Task: estimate the PBEsol result for monoclinic Na₂LiBi₃ZrS₈ (C2/m) (remark: doubtful).
Answer: harmonic average of the effective mass of holes over crystal directions 0.466 m_e

Q: What does optB88-vdW give for CdZrO3 (Pnma) (remark: doubtful)?
A: The harmonic average of the effective mass of holes over crystal directions is 4.580 m_e.

Q: What does rVV10 give for triclinic C₄H₁₂I₄N₂ (P1̄) (under 3 GPa pressure)?
A: The harmonic average of the effective mass of holes over crystal directions is 1.205 m_e.

Task: estimate the r2SCAN result for rhombohedral LiLa₂FeO₆ (R3̄) (-3% biaxial (112̄0) strain at constant perpendicular cell length) (remark: not the ground state; doubtful).
Answer: harmonic average of the effective mass of holes over crystal directions 1.202 m_e

Q: What does r2SCAN give for Sr6AsP2At3 (C2/m) (-2% uniaxial strain along [100])?
A: The harmonic average of the effective mass of holes over crystal directions is 0.805 m_e, the strain-induced change in total energy is 2.444 meV atom⁻¹ and the uniaxial stress (+ tensile, − compressive) is -1.032 GPa.

Task: estimate the LDA result for monoclinic C₈H₄Cl₂N₂ (C2/c) (under 1 GPa pressure).
Answer: harmonic average of the effective mass of holes over crystal directions 1.653 m_e

Q: What does MS0 give for tetragonal LiBSe₂ (I4̄2d) (-0.5% [001] uniaxial strain)?
A: The harmonic average of the effective mass of holes over crystal directions is 0.415 m_e, the median optical transition energy is 6.760 eV, the strain-induced change in total energy is 0.050 meV atom⁻¹ and the uniaxial stress (+ tensile, − compressive) is -0.190 GPa.

Task: estimate the rev-vdW-DF2 result for monoclinic Al₂Se₅ (C2/m) (under 1.5 GPa pressure).
Answer: harmonic average of the effective mass of holes over crystal directions 0.750 m_e

Q: What does LDA give for triclinic Cs₄In₄As₃P (P1) (remark: doubtful)?
A: The harmonic average of the effective mass of holes over crystal directions is 1.041 m_e.

Task: estimate the PBEsol result for Na2PtC6N6 (P-31m) (+1% biaxial strain in the (0001) plane) (remark: doubtful).
Answer: harmonic average of the effective mass of holes over crystal directions 4.129 m_e

Q: What does r2SCAN+rVV10 give for YCrO3 (Pnma) (remark: not the ground state)?
A: The harmonic average of the effective mass of holes over crystal directions is 2.618 m_e and the maximum local spin moment is 2.822 μ_B.
As measured, it has an ordered moment of 2.96 μB (for Cr, 4.2 K).

Task: estimate the TASK result for trigonal W₃S₂Se₂Te₂ (P3m1) (under 0.5 GPa pressure).
Answer: harmonic average of the effective mass of holes over crystal directions 1.019 m_e

Q: What does PBEsol give for cubic NaSrHgBi (F4̄3m) (remark: doubtful)?
A: The harmonic average of the effective mass of holes over crystal directions is 0.259 m_e.

Q: What does mTASK give for rhombohedral Pb₃Hg₂SSe₄ (R3m)?
A: The harmonic average of the effective mass of holes over crystal directions is 0.525 m_e.

Q: What does PBEsol give for La5AgS8 (I-4) (+1.6% biaxial strain in the (100) plane) (remark: doubtful)?
A: The harmonic average of the effective mass of holes over crystal directions is 1.079 m_e.

Task: estimate the OFR2 result for tetragonal CaInAlSe₄ (I4̄) (+1% biaxial strain parallel to (100)) (remark: doubtful).
Answer: harmonic average of the effective mass of holes over crystal directions 1.190 m_e